Calculated properties

We ran r2SCAN, at 0 K, by one route on BiYO₃ in R3c and found that its spontaneous polarisation is 113.3 μC/cm².

When Al₄Gd₄O₁₁ in Pm is calculated with r2SCAN+rVV10, at 0 K, by one route, the spontaneous polarisation is 0.6 μC/cm².

When TlBiO3 in R3c is calculated with r2SCAN, at 0 K, by one route, the spontaneous polarisation is 38.0 μC/cm².

When GdNa₂KBr₆ in R3 is calculated with r2SCAN+rVV10, at 0 K, by one route, the spontaneous polarisation is 2.8 μC/cm².

When BeCdSe₂ in Pna2₁ is calculated with r2SCAN, at 0 K, by one route, the spontaneous polarisation is 58.4 μC/cm².

When chalcopyrite Ga₀.₅Al₀.₅As is calculated with r2SCAN+rVV10, at 0 K, by one route, the spontaneous polarisation is 0 μC/cm².